Formula, Case, Theory, Remark, Result
gas-phase reaction Zr(NH2)2(NMe2)2 → Zr(NH2)(NMe2)2 + NH2, -, r²SCAN-D4//PBE0-D3(BJ), not checked against measurements, bond dissociation enthalpy at 298 K 390.9 kJ/mol
gas-phase reaction Sn(triaz)2 → Sn(triaz) + triaz, "triaz: 1,3-diisopropyltriazenido", r²SCAN-D4//PBE0-D3(BJ), not checked against measurements, bond dissociation enthalpy at 298 K 262.0 kJ/mol
the gas-phase reaction Mo(SiMe3)F5 → MoF5 + SiMe3, -, PBE0-D3(BJ), not checked against measurements, bond dissociation enthalpy at 298 K 135.2 kJ/mol; reaction entropy at 298 K and 1 bar 190 J/(mol K)
gas-phase reaction WOCl4(PH3) → WOCl4 + PH3, -, PBE0-D3(BJ), this method missed its lab check, bond dissociation enthalpy at 298 K 46.3 kJ/mol; reaction entropy at 298 K and 1 bar 147 J/(mol K)
gas-phase reaction TiCp2Br2 → TiCp2Br + Br, -, PBE0-D3(BJ), -, bond dissociation enthalpy at 298 K 237.5 kJ/mol; reaction entropy at 298 K and 1 bar 149 J/(mol K)
the gas-phase reaction RhCp(C4H6) → RhCp + butadiene, C4H6: butadiene, ωB97M-V//PBE0-D3(BJ), "not checked against measurements; unsure, as CCSD(T) disagrees", bond dissociation enthalpy at 298 K 305.1 kJ/mol; ΔG_rxn at 298 K and 1 bar 245 kJ/mol; ΔG_rxn at 500 K and 1 bar 203 kJ/mol; ΔG_rxn at 700 K and 1 bar 162 kJ/mol
gas-phase reaction MgH2 → MgH + H, -, ωB97M-V//PBE0-D3(BJ), not checked against measurements, bond dissociation enthalpy at 298 K 302.2 kJ/mol; ΔG_rxn at 298 K and 1 bar 268 kJ/mol; ΔG_rxn at 500 K and 1 bar 245 kJ/mol; ΔG_rxn at 700 K and 1 bar 222 kJ/mol
gas-phase reaction AgCl(NH3) → AgCl + NH3, -, r²SCAN-D4//PBE0-D3(BJ), not checked against measurements, bond dissociation enthalpy at 298 K 133.9 kJ/mol
gas-phase reaction Si(iBu)4 → Si(iBu)3 + iBu, -, PBE0-D3(BJ), -, bond dissociation enthalpy at 298 K 348.4 kJ/mol; reaction entropy at 298 K and 1 bar 232 J/(mol K)
the gas-phase reaction As(NCO)3 → As(NCO)2 + NCO, -, CCSD(T)//PBE0-D3(BJ), not checked against measurements, bond dissociation enthalpy at 298 K 316.1 kJ/mol
gas-phase reaction PMe2(nPr) → PMe2 + nPr, -, CCSD(T)//PBE0-D3(BJ), -, bond dissociation enthalpy at 298 K 299.3 kJ/mol
gas-phase reaction Ag(allyl) → Ag + allyl, -, ωB97M(2)//PBE0-D3(BJ), not checked against measurements, bond dissociation enthalpy at 298 K 125.3 kJ/mol